Relaxed structures from a DFT study of Re on Si's site at the 90° Shockley partial in Si (Fd-3m)

They can include metastable forms and reference structures, such as a clean host or a free molecule. Learned potentials proposed many of the starting structures, and made any amorphous part.

The defect in the dipole's cell (ReSi575, charge -1), relaxed in r2SCAN:
576
Lattice="18.8602 -18.9094 0.0129 21.0645 18.9094 -0.0214 0 0 15.3992" pbc="T T T"
Si 21.821 -15.349 0.013
Si 21.735 -12.992 0.012
Si 17.278 -12.212 0.009
Si 23.92 -12.162 0.014
Si 10.547 -9.875 0.008
Si 17.259 -9.845 0.009
Si 23.901 -9.821 0.014
Si 19.487 -9.056 0.012
Si 19.525 -6.695 0.016
Si 26.135 -6.702 0.014
Si 8.261 -5.882 0.006
Si 15.074 -5.899 0.006
Si 21.753 -5.903 0.016
Si 28.345 -5.945 0.045
Si 15.177 -3.532 0.008
Si 21.873 -3.546 0.015
Si 3.675 -2.756 0.012
Si 17.454 -2.758 0.011
Si 24.114 -2.759 0.008
Si 17.756 -0.408 0.019
Si 24.355 -0.407 0.016
Si 1.067 0.395 0.011
Si 19.999 0.396 0.004
Si 20.268 2.747 0.015
Si 7.338 2.791 0
Si 26.995 2.758 0.018
Si 13.747 2.894 0.021
Si 29.332 3.387 0.01
Si 22.518 3.542 0.015
Si 15.958 3.602 0.013
Si 29.359 5.797 0.007
Si 16.019 5.937 0.014
Si 22.622 5.903 0.01
Si 18.229 6.709 0.008
Si 24.864 6.684 0.014
Si 11.644 9.063 -0.004
Si 18.249 9.056 0.005
Si 24.893 9.05 0.004
Si 13.853 9.818 0.028
Si 27.13 9.83 0.011
Si 20.457 9.85 -0.001
Si 20.42 12.206 -0.01
Si 27.104 12.206 -0.003
Si 22.629 12.997 -0.01
Si 22.531 15.356 -0.019
Si 28.414 -3.606 0.061
Si 30.611 -2.878 0.138
Si 3.337 -0.398 0.071
Si 7.627 0.428 0.069
Si 26.592 0.433 0.079
Si 13.829 12.148 0.055
Si 13.356 0.611 0.268
Si 31.029 -0.594 0.502
Si 11.139 0.615 1.258
Si 33.237 -0.592 1.591
Si 11.725 -3.425 1.805
Si 10.58 2.866 1.763
Si 16.301 -16.153 1.917
Si 18.506 -15.352 1.93
Si 18.413 -12.994 1.93
Si 25.023 -12.96 1.924
Si 13.888 -12.263 1.927
Si 20.622 -12.202 1.934
Si 13.891 -9.869 1.924
Si 20.597 -9.845 1.934
Si 27.189 -9.82 1.914
Si 16.132 -9.067 1.937
Si 29.408 -9.1 1.936
Si 9.432 -9.045 1.936
Si 22.805 -9.044 1.939
Si 16.171 -6.69 1.942
Si 22.838 -6.694 1.941
Si 9.437 -6.639 1.925
Si 18.419 -5.91 1.942
Si 25.054 -5.912 1.938
Si 11.69 -5.825 1.867
Si 25.148 -3.56 1.944
Si 4.833 -3.533 1.94
Si 18.531 -3.546 1.947
Si 33.732 -2.869 1.899
Si 20.785 -2.754 1.941
Si 14.064 -2.702 1.911
Si 23.273 0.403 1.935
Si 37.647 0.392 1.853
Si 4.07 2.761 1.928
Si 16.974 2.751 1.943
Si 23.611 2.751 1.944
Si 32.716 3.372 1.907
Si 19.201 3.543 1.943
Si 6.223 3.607 1.904
Si 12.714 3.729 1.927
Si 32.712 5.789 1.907
Si 19.302 5.899 1.935
Si 25.98 5.894 1.944
Si 12.737 6.036 1.936
Si 28.254 6.618 1.949
Si 14.954 6.733 1.94
Si 21.526 6.696 1.935
Si 8.342 6.767 1.866
Si 28.269 9.022 1.931
Si 14.957 9.059 1.947
Si 21.557 9.057 1.927
Si 17.154 9.848 1.928
Si 23.782 9.849 1.928
Si 17.114 12.192 1.918
Si 23.755 12.214 1.919
Si 19.305 12.993 1.912
Si 25.979 13.01 1.921
Si 19.201 15.346 1.895
Si 21.387 16.146 1.9
Si 21.038 18.502 1.891
Si 29.408 -6.782 1.95
Si 31.6 -6.016 2.017
Si 27.361 -2.789 1.971
Si 7.058 -2.705 1.952
Si 14.539 -0.373 2.015
Si 21.023 -0.398 1.951
Si 27.588 -0.429 1.984
Si 4.47 0.414 1.991
Si 16.761 0.397 1.97
Si 30.37 2.625 2.013
Si 25.895 3.528 1.961
Si 31.578 -3.693 2.073
Si 6.786 -0.339 2.103
Si 29.808 0.311 2.281
Si 11.241 -0.341 3.467
Si 34.22 0.328 3.61
Si 36.538 -0.415 3.746
Si 9.467 3.683 3.697
Si 15.058 -13.017 3.847
Si 26.091 -9.071 3.846
Si 12.777 -9.034 3.842
Si 12.796 -6.633 3.823
Si 34.806 -3.598 3.849
Si 10.664 -2.649 3.754
Si 1.074 0.401 3.816
Si 33.974 2.695 3.804
Si 13.689 2.783 3.835
Si 36.197 3.525 3.818
Si 9.451 6.008 3.768
Si 31.607 6.63 3.844
Si 18.24 9.036 3.848
Si 27.154 9.859 3.85
Si 20.412 12.197 3.838
Si 27.148 12.252 3.841
Si 16.017 12.965 3.848
Si 22.618 12.99 3.838
Si 22.516 15.347 3.825
Si 18.1 16.15 3.818
Si 19.635 -16.147 3.854
Si 21.823 -15.345 3.863
Si 21.729 -12.994 3.859
Si 17.282 -12.218 3.855
Si 23.923 -12.196 3.858
Si 10.548 -9.874 3.856
Si 17.262 -9.852 3.857
Si 23.891 -9.852 3.86
Si 19.488 -9.063 3.86
Si 19.526 -6.702 3.862
Si 26.098 -6.743 3.861
Si 28.312 -6.039 3.868
Si 15.059 -5.872 3.865
Si 21.75 -5.906 3.865
Si 8.325 -5.803 3.859
Si 28.335 -3.732 3.876
Si 21.858 -3.55 3.866
Si 15.135 -3.494 3.873
Si 8.312 -3.387 3.85
Si 3.652 -2.763 3.853
Si 24.084 -2.759 3.866
Si 17.431 -2.745 3.874
Si 3.315 -0.404 3.853
Si 17.724 -0.395 3.941
Si 24.295 -0.404 3.87
Si 13.44 0.425 3.909
Si 19.989 0.398 3.909
Si 26.51 0.377 3.864
Si 20.273 2.749 3.872
Si 26.986 2.706 3.9
Si 7.293 2.893 3.855
Si 15.908 3.547 3.865
Si 22.523 3.546 3.871
Si 29.355 5.816 3.908
Si 15.998 5.898 3.863
Si 22.629 5.91 3.861
Si 18.212 6.685 3.858
Si 24.874 6.697 3.866
Si 11.644 6.771 3.859
Si 11.642 9.09 3.868
Si 24.909 9.07 3.853
Si 13.861 9.812 3.879
Si 20.447 9.839 3.85
Si 13.845 12.134 3.905
Si 30.473 -2.879 4.011
Si 29.325 3.416 3.966
Si 7.7 0.603 4.12
Si 29.916 -0.626 4.501
Si 9.906 0.607 5.124
Si 27.728 -0.614 5.576
Si 10.444 2.851 5.631
Si 11.716 -3.434 5.74
Si 33.42 -0.425 5.664
Si 37.68 0.394 5.67
Si 8.356 6.748 5.718
Si 19.218 15.348 5.742
Si 21.403 16.15 5.75
Si 21.087 18.512 5.721
Si 16.291 -16.155 5.768
Si 18.499 -15.359 5.78
Si 18.409 -12.999 5.783
Si 25.021 -12.945 5.797
Si 13.939 -12.209 5.774
Si 20.619 -12.209 5.786
Si 20.589 -9.853 5.788
Si 13.916 -9.832 5.766
Si 27.197 -9.828 5.767
Si 22.797 -9.06 5.785
Si 29.402 -9.063 5.802
Si 9.432 -9.047 5.784
Si 16.152 -9.049 5.78
Si 16.186 -6.682 5.78
Si 22.823 -6.713 5.791
Si 29.402 -6.74 5.816
Si 9.437 -6.645 5.782
Si 31.609 -6.002 5.838
Si 18.432 -5.906 5.787
Si 25.034 -5.943 5.787
Si 11.685 -5.832 5.762
Si 25.102 -3.607 5.794
Si 4.816 -3.547 5.771
Si 18.541 -3.547 5.789
Si 27.312 -2.896 5.785
Si 20.791 -2.751 5.794
Si 33.706 -2.789 5.76
Si 7.026 -2.706 5.766
Si 14.027 -2.696 5.824
Si 21.08 -0.402 5.82
Si 4.302 0.407 5.809
Si 23.322 0.402 5.823
Si 16.96 2.746 5.796
Si 4.071 2.772 5.777
Si 23.61 2.753 5.801
Si 19.194 3.538 5.794
Si 25.886 3.522 5.812
Si 32.856 3.504 5.768
Si 6.23 3.629 5.799
Si 12.658 3.584 5.761
Si 12.703 5.931 5.772
Si 19.298 5.897 5.785
Si 25.977 5.892 5.794
Si 32.783 5.878 5.764
Si 14.919 6.687 5.786
Si 21.525 6.691 5.785
Si 28.234 6.662 5.807
Si 14.942 9.025 5.795
Si 28.26 9.049 5.783
Si 21.556 9.052 5.775
Si 17.146 9.817 5.772
Si 23.779 9.845 5.776
Si 17.121 12.16 5.758
Si 23.747 12.208 5.764
Si 19.306 12.99 5.76
Si 25.971 12.997 5.763
Si 31.582 -3.679 5.887
Si 6.517 -0.372 5.876
Si 16.601 0.404 5.868
Si 30.635 2.674 5.872
Si 14.275 -0.335 5.958
Si 31.243 0.367 6.133
Si 9.81 -0.372 7.31
Si 10.411 -2.68 7.596
Si 36.719 -0.409 7.634
Si 26.835 0.318 7.614
Si 34.513 0.374 7.562
Si 9.463 3.677 7.59
Si 9.441 6 7.647
Si 19.631 -16.15 7.709
Si 21.821 -15.349 7.714
Si 15.07 -12.996 7.706
Si 21.735 -12.991 7.712
Si 17.291 -12.202 7.711
Si 23.921 -12.161 7.714
Si 10.553 -9.864 7.711
Si 17.265 -9.837 7.711
Si 23.902 -9.819 7.713
Si 12.789 -9.051 7.694
Si 19.491 -9.052 7.714
Si 26.11 -9.036 7.693
Si 12.821 -6.665 7.674
Si 19.529 -6.691 7.718
Si 26.137 -6.696 7.711
Si 8.261 -5.881 7.705
Si 15.078 -5.895 7.708
Si 21.757 -5.9 7.719
Si 28.349 -5.926 7.74
Si 28.411 -3.582 7.735
Si 34.826 -3.633 7.65
Si 8.185 -3.507 7.694
Si 15.181 -3.529 7.711
Si 21.865 -3.54 7.721
Si 3.676 -2.755 7.712
Si 17.458 -2.756 7.718
Si 24.1 -2.752 7.716
Si 17.766 -0.407 7.735
Si 24.498 -0.414 7.685
Si 1.064 0.396 7.715
Si 20.015 0.394 7.735
Si 20.272 2.747 7.722
Si 27.05 2.689 7.698
Si 34.012 2.709 7.697
Si 7.336 2.793 7.7
Si 13.745 2.893 7.722
Si 29.355 3.429 7.746
Si 22.522 3.54 7.727
Si 36.22 3.547 7.689
Si 15.956 3.602 7.715
Si 29.368 5.827 7.716
Si 16.018 5.936 7.714
Si 22.624 5.902 7.714
Si 31.614 6.645 7.692
Si 11.644 6.749 7.692
Si 18.228 6.711 7.708
Si 24.866 6.686 7.715
Si 11.642 9.075 7.705
Si 18.249 9.058 7.702
Si 24.893 9.052 7.703
Si 13.856 9.814 7.718
Si 27.129 9.834 7.708
Si 20.456 9.853 7.698
Si 13.837 12.142 7.742
Si 20.42 12.209 7.689
Si 27.103 12.209 7.694
Si 16.026 12.94 7.674
Si 22.628 13.001 7.69
Si 22.531 15.36 7.682
Si 18.115 16.137 7.664
Si 30.622 -2.846 7.848
Si 3.335 -0.396 7.771
Si 7.622 0.429 7.767
Si 13.351 0.611 7.97
Si 31.132 -0.586 8.315
Si 11.134 0.616 8.957
Si 33.335 -0.615 9.311
Si 11.725 -3.423 9.506
Si 10.577 2.867 9.462
Si 16.31 -16.151 9.631
Si 18.512 -15.349 9.636
Si 18.417 -12.992 9.635
Si 25.024 -12.955 9.625
Si 13.901 -12.247 9.63
Si 20.625 -12.2 9.636
Si 13.9 -9.857 9.626
Si 20.599 -9.844 9.636
Si 27.192 -9.811 9.616
Si 16.139 -9.058 9.639
Si 29.404 -9.069 9.644
Si 9.435 -9.039 9.637
Si 22.807 -9.044 9.64
Si 16.179 -6.682 9.644
Si 22.843 -6.696 9.642
Si 9.438 -6.634 9.626
Si 18.428 -5.903 9.645
Si 25.058 -5.917 9.639
Si 11.691 -5.822 9.568
Si 25.142 -3.572 9.637
Si 4.831 -3.532 9.642
Si 33.771 -2.902 9.586
Si 14.064 -2.701 9.613
Si 23.411 0.383 9.635
Si 37.68 0.396 9.601
Si 23.645 2.74 9.638
Si 4.071 2.763 9.629
Si 16.973 2.754 9.645
Si 32.74 3.402 9.618
Si 19.2 3.547 9.644
Si 25.929 3.502 9.633
Si 6.223 3.611 9.604
Si 12.712 3.73 9.626
Si 32.731 5.81 9.613
Si 19.301 5.902 9.635
Si 25.995 5.877 9.625
Si 12.735 6.037 9.636
Si 14.952 6.735 9.638
Si 21.525 6.699 9.635
Si 8.343 6.774 9.567
Si 28.269 9.036 9.629
Si 14.957 9.061 9.644
Si 21.557 9.06 9.627
Si 17.155 9.847 9.626
Si 23.781 9.851 9.626
Si 17.117 12.189 9.617
Si 23.754 12.215 9.618
Si 19.307 12.991 9.614
Si 25.979 13.011 9.621
Si 19.206 15.341 9.6
Si 21.391 16.146 9.606
Si 21.06 18.504 9.615
Si 29.404 -6.742 9.665
Si 31.614 -6.028 9.699
Si 18.542 -3.539 9.653
Si 27.358 -2.807 9.655
Si 7.056 -2.704 9.652
Si 20.799 -2.746 9.651
Si 27.717 -0.466 9.662
Si 14.536 -0.373 9.716
Si 21.111 -0.398 9.654
Si 4.469 0.415 9.693
Si 16.756 0.4 9.673
Si 30.414 2.656 9.727
Si 28.255 6.64 9.65
Si 31.615 -3.714 9.758
Si 6.785 -0.338 9.803
Si 29.933 0.342 10.074
Si 11.237 -0.341 11.166
Si 34.184 0.298 11.362
Si 9.467 3.684 11.397
Si 12.779 -9.029 11.543
Si 26.105 -9.046 11.549
Si 12.799 -6.63 11.523
Si 10.662 -2.648 11.454
Si 36.519 -0.424 11.468
Si 1.087 0.404 11.535
Si 33.964 2.676 11.517
Si 13.687 2.783 11.532
Si 36.187 3.517 11.524
Si 9.45 6.009 11.468
Si 31.61 6.641 11.544
Si 24.881 6.688 11.549
Si 18.238 9.039 11.55
Si 24.912 9.064 11.545
Si 20.411 12.196 11.541
Si 27.147 12.254 11.541
Si 22.618 12.988 11.541
Si 22.514 15.344 11.531
Si 18.098 16.144 11.522
Si 19.641 -16.145 11.56
Si 21.828 -15.339 11.566
Si 15.053 -13.023 11.551
Si 21.736 -12.987 11.561
Si 17.279 -12.219 11.558
Si 23.929 -12.184 11.56
Si 10.553 -9.868 11.558
Si 17.264 -9.852 11.559
Si 23.904 -9.837 11.562
Si 19.491 -9.06 11.561
Si 19.535 -6.699 11.564
Si 26.126 -6.709 11.567
Si 28.332 -5.954 11.595
Si 15.061 -5.869 11.566
Si 21.763 -5.9 11.568
Si 8.324 -5.802 11.56
Si 28.43 -3.614 11.56
Si 34.81 -3.617 11.555
Si 15.138 -3.492 11.574
Si 21.885 -3.543 11.571
Si 8.311 -3.387 11.55
Si 3.651 -2.765 11.557
Si 24.12 -2.755 11.569
Si 17.434 -2.743 11.575
Si 3.323 -0.405 11.562
Si 17.738 -0.394 11.631
Si 24.466 -0.416 11.583
Si 13.435 0.425 11.606
Si 20.013 0.396 11.586
Si 26.744 0.404 11.598
Si 20.283 2.749 11.564
Si 27.031 2.738 11.583
Si 7.293 2.894 11.556
Si 22.534 3.541 11.556
Si 15.906 3.552 11.564
Si 29.362 5.839 11.599
Si 15.996 5.903 11.563
Si 22.634 5.906 11.554
Si 18.211 6.689 11.557
Si 11.642 6.774 11.557
Si 11.64 9.094 11.565
Si 13.86 9.81 11.576
Si 20.446 9.84 11.551
Si 27.153 9.861 11.551
Si 13.845 12.13 11.6
Si 16.02 12.953 11.551
Si 30.614 -2.802 11.676
Si 29.339 3.456 11.66
Si 7.701 0.603 11.82
Re 29.113 -0.955 11.913
Si 9.905 0.607 12.824
Si 33.146 -0.483 13.316
Si 10.445 2.851 13.329
Si 11.715 -3.434 13.439
Si 37.664 0.387 13.378
Si 8.356 6.748 13.418
Si 21.078 18.508 13.428
Si 16.286 -16.161 13.47
Si 18.495 -15.359 13.482
Si 18.409 -12.999 13.484
Si 25.022 -12.944 13.497
Si 13.91 -12.237 13.473
Si 20.62 -12.205 13.487
Si 13.905 -9.852 13.465
Si 20.596 -9.846 13.488
Si 27.196 -9.829 13.466
Si 16.142 -9.06 13.48
Si 29.399 -9.063 13.498
Si 9.432 -9.046 13.484
Si 22.807 -9.046 13.485
Si 16.183 -6.689 13.479
Si 22.844 -6.694 13.493
Si 29.402 -6.741 13.518
Si 9.436 -6.645 13.482
Si 31.608 -6.022 13.538
Si 18.43 -5.91 13.485
Si 25.061 -5.909 13.491
Si 11.685 -5.831 13.461
Si 25.183 -3.563 13.482
Si 4.816 -3.55 13.473
Si 18.546 -3.55 13.486
Si 20.8 -2.751 13.489
Si 27.418 -2.791 13.522
Si 33.694 -2.802 13.455
Si 7.026 -2.707 13.466
Si 14.025 -2.696 13.521
Si 21.094 -0.401 13.494
Si 30.735 0.092 13.491
Si 4.311 0.408 13.513
Si 23.342 0.4 13.473
Si 30.557 2.529 13.52
Si 16.961 2.748 13.491
Si 4.075 2.772 13.478
Si 23.615 2.753 13.489
Si 32.782 3.436 13.462
Si 19.196 3.538 13.484
Si 25.884 3.537 13.486
Si 6.232 3.63 13.499
Si 12.659 3.583 13.459
Si 32.749 5.829 13.46
Si 12.704 5.929 13.467
Si 19.299 5.898 13.481
Si 25.977 5.902 13.486
Si 14.918 6.692 13.488
Si 21.527 6.689 13.479
Si 28.235 6.665 13.502
Si 14.939 9.031 13.499
Si 28.261 9.05 13.484
Si 21.556 9.05 13.473
Si 17.145 9.817 13.476
Si 23.782 9.838 13.472
Si 17.117 12.159 13.466
Si 23.749 12.202 13.463
Si 19.302 12.988 13.464
Si 25.972 12.995 13.465
Si 19.206 15.345 13.45
Si 21.394 16.147 13.455
Si 31.586 -3.711 13.572
Si 27.666 -0.453 13.648
Si 6.522 -0.373 13.579
Si 16.6 0.405 13.553
Si 14.275 -0.334 13.651
Si 9.814 -0.372 15.011
Si 34.365 0.334 15.179
Si 10.411 -2.68 15.295
Si 36.619 -0.415 15.298
Si 9.464 3.675 15.29
Si 9.442 5.998 15.345
Si 19.631 -16.151 15.406
Si 15.055 -13.013 15.401
Si 12.782 -9.06 15.391
Si 26.107 -9.04 15.392
Si 12.817 -6.672 15.372
Si 34.797 -3.628 15.364
Si 8.187 -3.509 15.394
Si 33.975 2.681 15.375
Si 36.191 3.53 15.381
Si 31.599 6.628 15.385
Si 11.647 6.741 15.387
Si 16.016 12.945 15.381
Si 18.089 16.139 15.367
